We ran HSE06 ΔSCF on r2SCAN+rVV10 geometries on a surface In atom (bonded to 5 O, and to S of the adsorbate; 1.4 Å below the adsorbate-free surface's top heavy atom; one of 2 alike) beside the adsorbed product of the step OH* + EtSH → SEt* + H2O on surface-hydroxylated bixbyite-structured In₂O₃(111) bearing 3.4 bridge-bonded OH per nm² (at a coverage of 0.56/nm²) (remark: its lab check passed, but had no case like this; its calibration, in a metal, may not carry over; the product may have lower forms) and found that its In 3d5/2 XPS peak position on a binding-energy scale zeroed at the adsorbate-free surface's vacuum level and calibrated with one measured line is 448.39 eV.

We ran HSE06 ΔSCF on r2SCAN+rVV10 geometries on a surface In atom (bonded to 4 O, and to F of the adsorbate; 1.0 Å below the adsorbate-free surface's top heavy atom) beside intact adsorbed XeF2 on bare amorphous InGaZnO4 (coverage 0.86 per nm²) (remark: its lab check passed, but had no case like this; one small patch, and a learned potential made the glass; its calibration, in a metal, may not carry over; at best metastable, as a reacted form is lower) and found that its In 3d5/2 XPS peak position on a binding-energy scale zeroed at the adsorbate-free surface's vacuum level and calibrated with one measured line is 450.20 eV.